Computed values

Crystal & Symmetry & System & Functional & Remark & Result \\
\hline
HfTi₄Se₈Te₂ & No. 164 & Zr replacing Ti (ZrTi) (site 1 of 2), 1/12 substitution & r2SCAN+D3(BJ) & - & substitutional energy -0.77 eV \\
TaNbNi & Fddd & (100) surface, 7.5 Å film & SG4 & - & vacuum work function 4.26 eV \\
Ta₃Si₅C₈ & No. 156 & N replacing C (NC) (site 3 of 8), with 12.5% nitrogen & DFT-LDA & - & density of states within about 0.4 eV of the Fermi energy 0.330 states/eV per atom \\
intermetallic CoPd₃(11-20) & No. 166 & 6.7 Å thick film & GAM & - & net magnetic moment μ 0.74 μ_B/atom \\
silicon monotelluride & No. 164 & 2D slab, layer number N = 1 & HSE & - & density of states within about 0.2 eV of the Fermi energy 0.080 states/eV per atom \\
Pb2CdS2Se & P1 & - & MACE-MPA-0 (machine-learned potential) & - & incompressibility 23 GPa \\
AgTeO₃ & No. 11 & - & r2SCANh & - & calculated widest DOS gap near the Fermi level EF 2.591 eV; calculated occupied-unoccupied gap 2.591 eV \\
intermetallic VCo₂Pt & No. 123 & neutral Co vacancy (Vac_Co), 32-atom supercell, referenced to the pure elements & r²SCAN & doubtful & defect formation enthalpy ΔHf 1.75 eV \\
NaCdSbS3 & C2/c & (001) surface, 16.5 Å film & HSE & - & avg. NN distance rNN 2.533 Å; slab thickness between the outermost nuclei 13.70 Å; shortest nearest-neighbor distance 2.433 Å \\
TaSn₂S₃Se₃ & No. 156 & - & r2SCAN+D3(BJ) & - & unit-cell parameter a 3.641 Å; c-axis lattice parameter 18.25 Å \\
barium yttrium oxide Ba₃Y₂O₆ & No. 139 & (101) slab, 8.5 Å thick film & GGA-PBEsol & - & E_vac − E_VBM 4.14 eV \\
As2Se3 & C2/m & Pd substituting for As (6-fold site), 1 in 12 & r²SCAN & doubtful: it includes the strain energy of another functional's geometry & substitutional energy -0.11 eV \\